Computed values

crystal	symmetry	case	functional	remark	result
gallium nitride	-	Be dopant on a Ga site adjacent to a Ca dopant on a Ga site (BeGa–CaGa)	DFT (r2SCAN)	-	binding energy of the complex for (Be_{Ga}–Ca_{Ga})′ from Be_{Ga}′ + Ca_{Ga}× (isolated defects minus complex) 0.44 eV; binding energy of the complex for (Be_{Ga}–Ca_{Ga})′′ from Be_{Ga}′ + Ca_{Ga}′ (isolated defects minus complex) -0.34 eV
NiBi2O6	P42/mnm, tetragonal	-	r2SCAN+U	-	first-neighbor distance r(Ni–O) 2.06 Å; first-neighbor distance r(Bi–O) 2.10 Å
CuTiF6	P-1	(100) surface, ending in half a plane of Cu over F, from the bulk band edges	DFT (r2SCAN)	-	ionization energy 8.10 eV
PZT 75/25	Cm, monoclinic	(010) surface plane, terminated by half a plane of Pb2Zr2O2 over O, from the bulk band edges	DFT (r2SCAN)	-	EA 1.73 eV
CsOH·2H2O	Pca21, orthorhombic	Pr dopant on a Cs site (PrCs), site 4a at 0.08 0.06 0, in the growth that favours it most	r2SCAN with HSE06 band edges	further charges may be stable	defect formation energy E^f for a mid-gap Fermi level 2.35 eV
CuGaAl4Se8	P-42m	(103) surface, ending in half a plane of CuGa over 2 Se, from the bulk band edges	DFT (r2SCAN)	-	ionization energy 5.23 eV
Ni2LuSi2	I4/mmm, tetragonal	(001) surface plane, terminated by Si over 2 Ni	DFT (r2SCAN)	-	workfunction 4.55 eV
monoclinic zirconia	-	Ti dopant on a Zr site adjacent to an Y dopant on a Zr site (TiZr–YZr)	PBE0	the host may rearrange around Ti_Zr–Y_Zr(+1)	binding energy of the complex for (Ti_{Zr}–Y_{Zr})• from Ti_{Zr}• + Y_{Zr}× (isolated defects minus complex) 0.35 eV
Ti8GaN4	I4/m, tetragonal	(001) surface plane, terminated by Ti8GaN4 over Ti8GaN4	DFT (r2SCAN)	-	workfunction 3.32 eV
Cu2O	Pn-3m	Mg on Cu's site next to Na on Cu's site	DFT (r2SCAN)	the host may rearrange around Mg_Cu–Na_Cu(0)	metastable E(+1/0) - E_VBM 0.62 eV
InLaO3	Ia-3, cubic	random mixed crystal	DFT (r2SCAN)	The cell didn't keep the structure that is given, since its atoms moved up to 0.9 Å from their sites, so its values are those of a distorted form	alloy mixing energy E_mix 84.2 meV per atom; alloy interaction parameter 0.842 eV per shared site; crystal density 6.44 g/cm³; excess volume relative to Vegard's law -0.3 %
gallium arsenide	-	Zr dopant on a Ga site (ZrGa), in the growth that favours it most	r2SCAN with HSE06 band edges	-	energy of formation for net charge +1 with the electron chemical potential at the VBM 1.59 eV; energy of formation for net charge 0 with the electron chemical potential at the VBM 2.63 eV; energy of formation for net charge -1 with the electron chemical potential at the VBM 4.37 eV